DFT results

formula; symmetry; case; method; remark; result
CdZn₄O₅ (cadmium zinc oxide); I4/mmm, No. 139; -; DFT-r2SCAN; -; "a-axis length 3.127 angstrom; cell parameter along the c axis 21.68 angstrom; density 7.110 g/cm^3; mean nearest-neighbour (NN) spacing 2.088 angstrom"
PdAgZnAl; F-43m; -; DFT-HSE06; -; "near-Fermi-level density of states (DOS, window half-width ≈ 0.2 eV) 0.235 states/eV per atom; average vF 14.24 10⁵ m/s; G_VRH 39.16 GPa; Young's modulus E in the Hill approximation 106.5 GPa; elastic tensor component C11 147.9 GPa; elastic tensor component C12 116.5 GPa"
MgAg₂Mn₂O₆ (magnesium silver manganese oxide); R3̄, No. 148; -; DFT-PBEsol; -; "direction-averaged hole mass mh (harmonic mean) 1.494 m0; largest atomic spin magnetic moment 2.753 μ_B"
BAl₄P₄As; I4̄, No. 82; -; TASK; -; direction-averaged hole mass mh (harmonic mean) 0.343 m0
TaFe2Al; P4/mmm; on the lattice of VFe2Al; DFT-r2SCAN; -; minimum optical phonon frequency ω_min at the Γ point (imaginary modes negative) 189.1 cm⁻¹
SrCo₂O₃ (strontium cobalt oxide); Cmmm, No. 65; +3.38% shear strain between [001] and [010]; DFT-r2SCAN; doubtful; largest atomic spin magnetic moment 1.239 μ_B
Fe-Rh-Pd-Ni compound Fe₃Rh₂PdNi₆; Pmm2, No. 25; -; TM; -; "near-Fermi-level density of states (DOS, window half-width ≈ 0.4 eV) 0.803 states/eV per atom; spin polarisation near the Fermi level -34.52 %; largest atomic spin magnetic moment 2.999 μ_B"
Sc2Al3BN6; R3; +3% biaxial strain in the (0001) plane; DFT-HSE06; -; electron effective mass m* 0.90 m0
Ag-Cu compound Ag₉Cu; P4/m, No. 83; -; DFT-r2SCAN; -; volume per atom 16.8 Å³ per atom
Ag₂CuAlS₄ (silver copper aluminum sulfide); I4̄, No. 82; -; PET-MAD-S 1.6 (machine-learned potential); -; "G_VRH 9.59 GPa; Young's modulus E in the Hill approximation 27.46 GPa; elastic tensor component C11 75.15 GPa; elastic tensor component C12 67.76 GPa; elastic tensor component C13 61.79 GPa; elastic tensor component C33 74.39 GPa"
SbB₃N₄; Cm, No. 8; -; DFT-r2SCAN; -; near-Fermi-level density of states (DOS, window half-width ≈ 0.2 eV) 0.143 states/eV per atom
Mg-Sc-Mn-Ni compound MgSc₅Mn₃Ni₃; Imm2, No. 44; -; DFT-PBEsol; -; volume per atom 15.6 Å³ per atom
Fe-Co-Al compound Fe₄CoAl₂; R3̄m, No. 166; at 2 GPa; DFT-r2SCAN; -; computed band gap 0.00 eV
FeCo₂Ge (iron cobalt germanide); P4/mmm, No. 123; -1.6% biaxial strain in the (001) plane; DFT-PBEsol; -; "element-resolved orbital moment for the most magnetic element 0.066 μ_B; elastic strain energy 2.168 meV per atom; mean in-plane stress (negative in compression) -1.363 GPa"
Cr-Co compound Cr₃Co; Pm3̄n, No. 223; -1.6% uniaxial strain along [001]; PET-OMat-S (machine-learned potential); -; "elastic strain energy 3.344 meV per atom; stress along the uniaxial loading direction (positive for tension) -6.021 GPa"
ZrTaI₆ (zirconium tantalum iodide); P3̄1m, No. 162; -; r²SCAN+D3(BJ); doubtful: the cells may be in different spin or electronic states, so their differences needn't come from the stated change; volume per atom 36.2 Å³ per atom